Calculations on Ni$_3$PtSi$_4$ (R3) with r2SCAN meta-GGA (remark: doubtful: it includes the strain energy of another functional's geometry) yield an E$_{form}$ of -0.32 eV per atom.
With GGA-PBEsol, we obtain for O$_4$SiZr (Pmc2$_1$) an E$_{form}$ of -3.08 eV per atom. In the lab, O4SiZr (zircon, I41/amd) shows a formation enthalpy of -2033.4 kJ/mol (298 K).